[r²SCAN shifted to the HSE06 gap] KNaMnH9 in Pnma: photon energy hν at the 1 per micron onset of direct absorption = 5.77 eV, calculated absorption threshold measured from the band-gap energy = 0.24 eV, photon energy hν at the 10 per micron onset of direct absorption = 5.94 eV, coefficient of direct absorption for 589 nm light = 0.00 per μm, ideal PCE at 0.5 μm absorber thickness (direct transitions only) = 0.0 %
[r²SCAN] tetragonal Ti4Mn3Ru in P4/mmm: absorption cross section per unit volume of a small sphere in water from 400 to 700 nm = 10 μm²/μm³, absorption cross section per unit volume of a small sphere in water from 700 to 1350 nm = 5.3 μm²/μm³